Mg2PtCu3 (space group R-3m) | r2SCAN | formation energy: -0.38 eV/atom
Ca3La2Ge5 (space group Cmcm, orthorhombic) | r2SCAN | formation energy: -0.82 eV/atom
AgCd2As6 (space group I212121, orthorhombic) | r2SCAN | formation energy: -0.02 eV/atom
Ca16La7ZnSb8O48 (space group P1, triclinic) | r2SCANh | formation energy: -2.77 eV/atom
pyrochlore Sc2Si2O7 (space group Fd-3m) | r2SCAN | formation energy: -3.37 eV/atom
LiMgPO4 (space group R3) | HSE06 | formation energy: -2.65 eV/atom
Na7CuSi8O8N8 (space group P1, triclinic) | r2SCAN+rVV10 | formation energy: -1.86 eV/atom
Ga3AlO6 (space group P-1, triclinic) | HSE06 | formation energy: -2.25 eV/atom